Simulation summary

r²SCAN run on Al2NbHf3(11-20) surface [P-3m1], 9.5 Å thin film finished: average distance from each atom to its closest neighbor = 2.811 Å, slab thickness between the outermost nuclei = 7.328 Å, minimum interatomic distance = 2.775 Å